r²SCAN+rVV10 run on SrAs3 [C2/m, #12] finished: magnetization M = 0.00 Bohr magnetons per atom
r²SCAN+rVV10 run on NaGaI3Br [P2_1/c, #14] finished: magnetization M = 0.00 Bohr magnetons per atom
r²SCAN run on K3WO3(PO4) [P3m1, #156] finished: highest zone-centre vibrational wavenumber excluding the longitudinal-optical (LO) shift = 1127 cm-1, frequency of the most intense Raman mode in the 120–400 cm⁻¹ range = 375 cm-1, Raman scattering efficiency of the strongest peak in the 120–400 cm⁻¹ range = 36.6 10⁻⁹ per cm and steradian, Raman efficiency summed over all non-longitudinal modes between 120 and 400 cm⁻¹ = 78.1 10⁻⁹ per cm and steradian, peak area of the strongest Raman mode in the 120–400 cm⁻¹ region normalized to the area of the entire spectrum = 10 %
r²SCAN+rVV10 run on Cs2SbP [P212121] finished: magnetization M = 0.00 Bohr magnetons per atom
phonons alone in r²SCAN, at 300 K run on delafossite PdRhO2 finished: r2SCAN electron mean free path at 300 K = 19.4 nm
r²SCAN run on ScZrInN [P6_3mc, #186] finished: current spin polarization (I_maj − I_min)/(I_maj + I_min) = 0.0 %, smallest principal plasma frequency = 0.88 eV, largest plasma energy ħω_p along any direction = 4.42 eV, ρλ figure of merit = 23.9 10⁻¹⁶ Ω m², ρλ along the best axis = 16.3 10⁻¹⁶ Ω m², resistivity times electron mean free path along the axis where the product is largest = 334.4 10⁻¹⁶ Ω m²
HSE run on AuTl2Br [I4/mcm, #140] finished: calculated band-gap energy = 0.00 eV
GGA-PBEsol run on ScRh6Ir [Fm-3m, #225] finished: magnetization M = 0.00 Bohr magnetons per atom
r²SCAN+rVV10 run on Nb3AsTeI5 [Pm] finished: formation enthalpy = -0.58 eV atom⁻¹
r²SCAN run on SrCuSeF [P4/nmm, #129] finished: ε_inf = 5.33, lowest optical phonon frequency ω_opt(Γ) = 41 cm-1, frequency of the highest optical mode at the Γ point (LO–TO splitting included) = 381 cm-1
r²SCAN with spin-orbit coupling run on Ag2HgSnSe4 [I-42m] finished: Eg (r2SCAN+SOC) = 0.00 eV, topologically nontrivial band gap (r2SCAN) = 0.00 eV
HSE run on Rb2AgSbI6 [R-3, #148] finished: calculated band-gap energy = 1.37 eV
an independent-particle absorption spectrum (r²SCAN, shifted to HSE06's gap) run on Al3AsSeS2 [Pm, #6], gap: HSE06, wavelength: 589, thickness: 500 finished: calculated optical absorption edge minus bandgap = 1.41 eV, refractive index at 589 nm = 2.50, birefringence (λ = 589 nm) = 0.096
r²SCANh run on Li3HgCd2Sb3 [I-4m2] finished: calculated band-gap energy = 0.61 eV
r²SCAN+rVV10 run on LaTcOsGe2 [I-4m2] finished: principal EFG component Vzz at La = -20.14 10²¹ V/m², ηQ(La) = 0.00, highest nuclear quadrupole resonance frequency of lanthanum-139 = 21.50 MHz
GGA-PBE run on BaCu2S2 [I4/mmm, #139] finished: formation enthalpy = -0.94 eV atom⁻¹